First-principles data

1. orthorhombic Mg8B5N10I [Imma, #74], for T = 300 K: r²SCAN a-axis lattice thermal conductivity of a single 100 nm grain 6.3 W/(m·K), phonon thermal conductivity in the b direction inside one 100 nm grain 4.9 W/(m·K), κL along c in a single 100 nm grain 5.5 W/(m·K)
2. RbHoS2 [R-3m], at 300 K: r2SCAN+rVV10 a-axis lattice thermal conductivity of a single 100 nm grain 4.1 W/(m·K), phonon thermal conductivity in the b direction inside one 100 nm grain 4.1 W/(m·K), κL along c in a single 100 nm grain 2.0 W/(m·K)
3. trigonal KNaThF6 [P-3, #147], for T = 300 K: r²SCAN a-axis lattice thermal conductivity of a single 100 nm grain 1.2 W/(m·K), phonon thermal conductivity in the b direction inside one 100 nm grain 1.2 W/(m·K), κL along c in a single 100 nm grain 0.73 W/(m·K)
4. orthorhombic Ba2MnTe3 [Pnma, #62], for T = 300 K: r2SCAN+rVV10 a-axis lattice thermal conductivity of a single 100 nm grain 0.94 W/(m·K), phonon thermal conductivity in the b direction inside one 100 nm grain 1.5 W/(m·K), κL along c in a single 100 nm grain 0.84 W/(m·K)
5. ThTe2I2 [C2/m], at 300 K: r2SCAN+rVV10 a-axis lattice thermal conductivity of a single 100 nm grain 0.65 W/(m·K), phonon thermal conductivity in the b direction inside one 100 nm grain 0.86 W/(m·K), κL along c in a single 100 nm grain 0.36 W/(m·K)
6. MgMnTeO6 [P312], at 300 K: r2SCAN+U a-axis lattice thermal conductivity of a single 100 nm grain 10 W/(m·K), phonon thermal conductivity in the b direction inside one 100 nm grain 10 W/(m·K), κL along c in a single 100 nm grain 4.5 W/(m·K)
7. monoclinic BiGeF7 [P2_1, #4], for T = 300 K: r²SCAN a-axis lattice thermal conductivity of a single 100 nm grain 1.0 W/(m·K), phonon thermal conductivity in the b direction inside one 100 nm grain 1.1 W/(m·K), κL along c in a single 100 nm grain 0.99 W/(m·K)
8. calcium ferrite-type CaAl2O4, for T = 300 K: r²SCAN a-axis lattice thermal conductivity of a single 100 nm grain 7.4 W/(m·K), phonon thermal conductivity in the b direction inside one 100 nm grain 18 W/(m·K), κL along c in a single 100 nm grain 6.6 W/(m·K)
9. orthorhombic CaMg3O4 [Cmmm, #65], for T = 300 K: r²SCAN a-axis lattice thermal conductivity of a single 100 nm grain 9.7 W/(m·K), phonon thermal conductivity in the b direction inside one 100 nm grain 9.6 W/(m·K), κL along c in a single 100 nm grain 11 W/(m·K)
10. monoclinic Sr5CaSe6 [C2/m, #12], for T = 300 K: r2SCAN+rVV10 a-axis lattice thermal conductivity of a single 100 nm grain 5.8 W/(m·K), phonon thermal conductivity in the b direction inside one 100 nm grain 5.2 W/(m·K), κL along c in a single 100 nm grain 5.8 W/(m·K)
11. tetragonal BaMnSbF [P4/nmm, #129], for T = 300 K: r2SCAN+rVV10 a-axis lattice thermal conductivity of a single 100 nm grain 4.2 W/(m·K), phonon thermal conductivity in the b direction inside one 100 nm grain 4.2 W/(m·K), κL along c in a single 100 nm grain 3.1 W/(m·K)
12. FeCrO3 [R-3], at 300 K: r2SCAN+U a-axis lattice thermal conductivity of a single 100 nm grain 9.5 W/(m·K), phonon thermal conductivity in the b direction inside one 100 nm grain 9.5 W/(m·K), κL along c in a single 100 nm grain 8.8 W/(m·K)
13. triclinic Ca2NiTe4O10Cl2 [P-1, #2], for T = 300 K: r2SCAN+U a-axis lattice thermal conductivity of a single 100 nm grain 1.5 W/(m·K), phonon thermal conductivity in the b direction inside one 100 nm grain 1.3 W/(m·K), κL along c in a single 100 nm grain 1.4 W/(m·K)
14. Cu2CdSiSe2S2 [Fmm2], at 600 K: r²SCAN a-axis lattice thermal conductivity of a single 100 nm grain 1.1 W/(m·K), phonon thermal conductivity in the b direction inside one 100 nm grain 1.1 W/(m·K), κL along c in a single 100 nm grain 0.84 W/(m·K)
15. triclinic Li8NbO6 [P-1, #2], for T = 300 K: r²SCAN a-axis lattice thermal conductivity of a single 100 nm grain 3.3 W/(m·K), phonon thermal conductivity in the b direction inside one 100 nm grain 3.3 W/(m·K), κL along c in a single 100 nm grain 3.6 W/(m·K)
16. monoclinic Ga2AlCrS6 [C2/c, #15], for T = 300 K: r²SCAN a-axis lattice thermal conductivity of a single 100 nm grain 2.4 W/(m·K), phonon thermal conductivity in the b direction inside one 100 nm grain 2.5 W/(m·K), κL along c in a single 100 nm grain 3.8 W/(m·K)
17. alpha-LiAlO2, for T = 300 K: r²SCAN a-axis lattice thermal conductivity of a single 100 nm grain 24 W/(m·K), phonon thermal conductivity in the b direction inside one 100 nm grain 24 W/(m·K), κL along c in a single 100 nm grain 7.7 W/(m·K)
18. orthorhombic La3BS6 [Cmc2_1, #36], for T = 600 K: r²SCAN a-axis lattice thermal conductivity of a single 100 nm grain 0.94 W/(m·K), phonon thermal conductivity in the b direction inside one 100 nm grain 0.82 W/(m·K), κL along c in a single 100 nm grain 1.1 W/(m·K)
19. trigonal CaPtGeO6 [P-31c, #163], for T = 300 K: r²SCAN a-axis lattice thermal conductivity of a single 100 nm grain 8.2 W/(m·K), phonon thermal conductivity in the b direction inside one 100 nm grain 8.2 W/(m·K), κL along c in a single 100 nm grain 2.5 W/(m·K)
20. orthorhombic Mg2NiO4 [Imma, #74], for T = 300 K: r2SCAN+U a-axis lattice thermal conductivity of a single 100 nm grain 20 W/(m·K), phonon thermal conductivity in the b direction inside one 100 nm grain 14 W/(m·K), κL along c in a single 100 nm grain 13 W/(m·K)
21. orthorhombic Sr2ZnSbP [Cmc2_1, #36], for T = 300 K: r2SCAN+rVV10 a-axis lattice thermal conductivity of a single 100 nm grain 2.6 W/(m·K), phonon thermal conductivity in the b direction inside one 100 nm grain 0.95 W/(m·K), κL along c in a single 100 nm grain 1.3 W/(m·K)
22. tetragonal AgMg2InTe4 [I-42m, #121], for T = 300 K: r2SCAN+rVV10 a-axis lattice thermal conductivity of a single 100 nm grain 1.5 W/(m·K), phonon thermal conductivity in the b direction inside one 100 nm grain 1.5 W/(m·K), κL along c in a single 100 nm grain 1.3 W/(m·K)
23. rhombohedral BiFe(BO3)2 [R-3, #148], for T = 600 K: r2SCAN+U a-axis lattice thermal conductivity of a single 100 nm grain 2.5 W/(m·K), phonon thermal conductivity in the b direction inside one 100 nm grain 2.5 W/(m·K), κL along c in a single 100 nm grain 1.9 W/(m·K)
24. KHoW2O8 [C2/c], at 600 K: r²SCAN a-axis lattice thermal conductivity of a single 100 nm grain 1.4 W/(m·K), phonon thermal conductivity in the b direction inside one 100 nm grain 1.1 W/(m·K), κL along c in a single 100 nm grain 1.9 W/(m·K)
25. triclinic Ba3Nb2O2(PO4)4 [P-1, #2], for T = 300 K: r²SCAN a-axis lattice thermal conductivity of a single 100 nm grain 1.1 W/(m·K), phonon thermal conductivity in the b direction inside one 100 nm grain 0.72 W/(m·K), κL along c in a single 100 nm grain 0.77 W/(m·K)
26. BaLu2Te4 [Pnma], at 600 K: r2SCAN+rVV10 a-axis lattice thermal conductivity of a single 100 nm grain 0.59 W/(m·K), phonon thermal conductivity in the b direction inside one 100 nm grain 1.1 W/(m·K), κL along c in a single 100 nm grain 0.67 W/(m·K)
27. hexagonal Ba3Sb2P [P-62m, #189], for T = 300 K: r2SCAN+rVV10 a-axis lattice thermal conductivity of a single 100 nm grain 1.2 W/(m·K), phonon thermal conductivity in the b direction inside one 100 nm grain 1.2 W/(m·K), κL along c in a single 100 nm grain 1.7 W/(m·K)
28. orthorhombic FePO4 [Cmcm, #63], for T = 600 K: r2SCAN+U a-axis lattice thermal conductivity of a single 100 nm grain 4.3 W/(m·K), phonon thermal conductivity in the b direction inside one 100 nm grain 3.3 W/(m·K), κL along c in a single 100 nm grain 3.1 W/(m·K)
29. orthorhombic Li2ZnGeO4 [Pmn2_1, #31], for T = 300 K: r²SCAN a-axis lattice thermal conductivity of a single 100 nm grain 14 W/(m·K), phonon thermal conductivity in the b direction inside one 100 nm grain 5.2 W/(m·K), κL along c in a single 100 nm grain 8.6 W/(m·K)
30. orthorhombic CsHoZnSe3 [Cmcm, #63], for T = 600 K: r2SCAN+rVV10 a-axis lattice thermal conductivity of a single 100 nm grain 1.1 W/(m·K), phonon thermal conductivity in the b direction inside one 100 nm grain 0.30 W/(m·K), κL along c in a single 100 nm grain 0.67 W/(m·K)
31. orthorhombic Cu3PSe2S2 [Pmn2_1, #31], for T = 300 K: r²SCAN a-axis lattice thermal conductivity of a single 100 nm grain 1.5 W/(m·K), phonon thermal conductivity in the b direction inside one 100 nm grain 1.1 W/(m·K), κL along c in a single 100 nm grain 1.5 W/(m·K)
32. La2ScGaO6 [P21/c], at 300 K: r²SCAN a-axis lattice thermal conductivity of a single 100 nm grain 3.2 W/(m·K), phonon thermal conductivity in the b direction inside one 100 nm grain 2.7 W/(m·K), κL along c in a single 100 nm grain 3.1 W/(m·K)